Ca2CoIrN2 (Pmmm), Ir-193 Moessbauer spectrometry
functional: r²SCAN
quadrupole splitting (Ir): -8.93 mm/s
field gradient Vzz (Ir): -57.9 ×10²¹ V/m²
field gradient's asymmetry (Ir): 0.03

PaIrPd2 (P4/mmm), 193Ir Mössbauer spectrum
functional: r²SCAN
quadrupole splitting (Ir): -3.25 mm/s
field gradient Vzz (Ir): -21.1 ×10²¹ V/m²
field gradient's asymmetry (Ir): 0.00

CaAuGa (P-6m2), Au-197 Moessbauer spectrometry
functional: r²SCAN
quadrupole splitting (Au): 4.19 mm/s
field gradient Vzz (Au): 39.5 ×10²¹ V/m²
field gradient's asymmetry (Au): 0.00

Ca2NiAu (Amm2), Au-197 Moessbauer spectrometry
functional: r²SCAN
quadrupole splitting (Au): 1.95 mm/s
field gradient Vzz (Au): 17.0 ×10²¹ V/m²
field gradient's asymmetry (Au): 0.70

FeAuAl2 (P4/mmm), Au-197 Moessbauer spectrometry
functional: r²SCAN
quadrupole splitting (Au): 1.95 mm/s
field gradient Vzz (Au): 18.4 ×10²¹ V/m²
field gradient's asymmetry (Au): 0.00

MnIrPdAl (I-4m2), Ir-193 Moessbauer spectrometry
functional: r²SCAN
quadrupole splitting (Ir): 1.72 mm/s
field gradient Vzz (Ir): 11.1 ×10²¹ V/m²
field gradient's asymmetry (Ir): 0.00

AuVS2 (P63/mmc), Au-197 Moessbauer spectrometry
functional: r²SCAN
quadrupole splitting (Au): -4.15 mm/s
field gradient Vzz (Au): -39.1 ×10²¹ V/m²
field gradient's asymmetry (Au): 0.01

Hf2ZrIr2In3 (Amm2), Ir-193 Moessbauer spectrometry
functional: r²SCAN
quadrupole splitting (Ir): 3.63 mm/s
field gradient Vzz (Ir): 23.5 ×10²¹ V/m²
field gradient's asymmetry (Ir): 0.06

Zr6IrSn2 (P-62m), Ir-193 Moessbauer spectrometry
functional: r²SCAN
quadrupole splitting (Ir): 7.42 mm/s
field gradient Vzz (Ir): 48.1 ×10²¹ V/m²
field gradient's asymmetry (Ir): 0.00

SrAu3Bi3 (P63/m), 197Au Mössbauer spectrum
functional: r2SCAN+rVV10
quadrupole splitting (Au): 2.37 mm/s
field gradient Vzz (Au): 22.1 ×10²¹ V/m²
field gradient's asymmetry (Au): 0.28

Sc3Ir3Ge2B (P-62m), Ir-193 Moessbauer spectrometry
functional: r²SCAN
quadrupole splitting (Ir): 2.50 mm/s
field gradient Vzz (Ir): 16.2 ×10²¹ V/m²
field gradient's asymmetry (Ir): 0.10

Zr3Co8Au (P3m1), Au-197 Moessbauer spectrometry
functional: r²SCAN
quadrupole splitting (Au): -0.05 mm/s
field gradient Vzz (Au): -0.51 ×10²¹ V/m²
field gradient's asymmetry (Au): 0.00

IrWSe4 (Cm), Ir-193 Moessbauer spectrometry
functional: r2SCAN+rVV10
quadrupole splitting (Ir): 1.88 mm/s
field gradient Vzz (Ir): 12.2 ×10²¹ V/m²
field gradient's asymmetry (Ir): 0.13

BiIrS (Pca21), Ir-193 Moessbauer spectrometry
functional: r²SCAN
quadrupole splitting (Ir): -1.18 mm/s
field gradient Vzz (Ir): -7.20 ×10²¹ V/m²
field gradient's asymmetry (Ir): 0.61

Ca8Au2Ga (Cm), 197Au Mössbauer spectrum
functional: r²SCAN
quadrupole splitting (Au): 0.75 mm/s
field gradient Vzz (Au): 7.03 ×10²¹ V/m²
field gradient's asymmetry (Au): 0.24

Ag2AuZn5 (I4/mmm), Au-197 Moessbauer spectrometry
functional: r²SCAN
quadrupole splitting (Au): 0.19 mm/s

Ca4MgIr (C2/c), Ir-193 Moessbauer spectrometry
functional: r²SCAN
quadrupole splitting (Ir): -5.13 mm/s
field gradient Vzz (Ir): -32.9 ×10²¹ V/m²
field gradient's asymmetry (Ir): 0.25

Sr2Pt4AuAs3 (P-4m2), 197Au Mössbauer spectrum
functional: r²SCAN
quadrupole splitting (Au): 0.74 mm/s
field gradient Vzz (Au): 6.99 ×10²¹ V/m²
field gradient's asymmetry (Au): 0.00

Sc2AuSi2 (C2/m), Au-197 Moessbauer spectrometry
functional: r²SCAN
quadrupole splitting (Au): 1.61 mm/s
field gradient Vzz (Au): 14.5 ×10²¹ V/m²
field gradient's asymmetry (Au): 0.51

La2Ir4AuSn3 (P-4m2), Au-197 Moessbauer spectrometry
functional: r²SCAN
quadrupole splitting (Au): -0.25 mm/s
field gradient Vzz (Au): -2.32 ×10²¹ V/m²
field gradient's asymmetry (Au): 0.00

Ca2Ag3Au4 (Fmmm), Au-197 Moessbauer spectrometry
functional: r²SCAN
quadrupole splitting (Au): -2.03 mm/s
field gradient Vzz (Au): -19.2 ×10²¹ V/m²
field gradient's asymmetry (Au): 0.08

AuNpI6 (C2/m), Au-197 Moessbauer spectrometry
functional: r2SCAN+rVV10
quadrupole splitting (Au): 0.72 mm/s
field gradient Vzz (Au): 6.45 ×10²¹ V/m²
field gradient's asymmetry (Au): 0.56

C11H21AuCl4N2 (Cmc21), Au-197 Moessbauer spectrometry
functional: r2SCAN+rVV10
quadrupole splitting (Au): 0.84 mm/s
field gradient Vzz (Au): 7.94 ×10²¹ V/m²
field gradient's asymmetry (Au): 0.06

Ca3PdAu2Sn3 (P-62m), 197Au Mössbauer spectrum
functional: r²SCAN
quadrupole splitting (Au): 3.43 mm/s
field gradient Vzz (Au): 32.3 ×10²¹ V/m²
field gradient's asymmetry (Au): 0.00

YbIr2 (Fd-3m), Ir-193 Moessbauer spectrometry
functional: r²SCAN
quadrupole splitting (Ir): -3.06 mm/s
field gradient Vzz (Ir): -19.8 ×10²¹ V/m²
field gradient's asymmetry (Ir): 0.01

Y2Ir2Zn3 (C2/m), Ir-193 Moessbauer spectrometry
functional: r²SCAN
quadrupole splitting (Ir): 4.25 mm/s
field gradient Vzz (Ir): 25.1 ×10²¹ V/m²
field gradient's asymmetry (Ir): 0.79

Ca8Pt2Au (Cm), Au-197 Moessbauer spectrometry
functional: r²SCAN
quadrupole splitting (Au): 1.11 mm/s
field gradient Vzz (Au): 9.15 ×10²¹ V/m²
field gradient's asymmetry (Au): 0.98

HfNiRhAu (Pmmm), Au-197 Moessbauer spectrometry
functional: r²SCAN
quadrupole splitting (Au): 1.12 mm/s
field gradient Vzz (Au): 10.5 ×10²¹ V/m²
field gradient's asymmetry (Au): 0.27

Ir4InSb12 (Im-3), Ir-193 Moessbauer spectrometry
functional: r²SCAN
quadrupole splitting (Ir): -0.32 mm/s
field gradient Vzz (Ir): -2.08 ×10²¹ V/m²
field gradient's asymmetry (Ir): 0.00

NbRhAuZn (P4mm), Au-197 Moessbauer spectrometry
functional: r²SCAN
quadrupole splitting (Au): -0.98 mm/s
field gradient Vzz (Au): -9.26 ×10²¹ V/m²
field gradient's asymmetry (Au): 0.00

Sc3Cu2Au (P-3m1), 197Au Mössbauer spectrum
functional: r²SCAN
quadrupole splitting (Au): -0.05 mm/s
field gradient Vzz (Au): -0.51 ×10²¹ V/m²
field gradient's asymmetry (Au): 0.00

Ba5Ir2 (C2/c), 193Ir Mössbauer spectrum
functional: r²SCAN
quadrupole splitting (Ir): -1.60 mm/s
field gradient Vzz (Ir): -10.0 ×10²¹ V/m²
field gradient's asymmetry (Ir): 0.46